DFT results

formula; symmetry; system; functional; result
TiSn3Sb5; Pm; -; r²SCAN+rVV10; formation energy -0.12 eV/atom
orthorhombic Li3BaCuTe3; Pmm2, orthorhombic; -; r²SCAN+rVV10; "density 5.03 g/cm³; energy above competing phases 47 meV/atom; cohesive energy 3.50 eV/atom"
orthorhombic Mo3C2; Pmn21, orthorhombic; non-spin-polarized; r²SCAN; volume 11.7 Å³/atom
tetragonal LaAu3Al4; P4/mmm, tetragonal; -; r²SCAN; volume 19.9 Å³/atom